Simulation summary

compound, symmetry, system, functional, remark, result
Sn₂GeSi₂, P1, "neutral Sn antisite on the Ge site (next to 2 Si and 2 Sn), supercell size: 30 atoms, reference: pure elements", GGA-PBEsol, -, defect formation energy 0.05 eV
Sn₃Ge₂Si, Cm, "(010) surface plane, H-passivated thin film, t = 8.6 Å", r²SCAN, -, E_vac − E_CBM 3.48 eV
Na₂Be₅Zn₃P₆, Cm, -, MACE-MPA-0 (machine-learned potential), -, formation energy -0.27 eV atom⁻¹
Mo₂Ru₃Co₂, P3m1, "Ti dopant on a Mo site (site 1 of 4), 25% Ti doping", AM05, doubtful, electronic density of states near the Fermi level (within about 0.4 eV) 1.064 states/eV per atom; DOS spin polarization near EF -6.97 %; total magnetic moment per cell 2.867 Bohr magnetons; largest local magnetic moment (spin contribution) 1.503 Bohr magnetons
VNbO₄, C2/c, -, PBEsol+DMFT, -, maximum PM-phase persistent d-shell moment 1.938 Bohr magnetons; maximum short-time (τ = 0) d-shell moment 2.148 Bohr magnetons
Ti3Nb3Ge2Si, P-62m, "(10-10) surface, 11.8 Å film", HSE12s, -, theoretical energy gap 0.00 eV
CuHgO₂, C2/m, -, r²SCAN, doubtful, mean atomic volume 13.8 A^3/atom
BaRhTeO6, -, "(11-20) film, about 8 Å thick (on the ordered crystal's own axes), with Se for the outermost O", HISS, -, net magnetization 0.04 Bohr magnetons per atom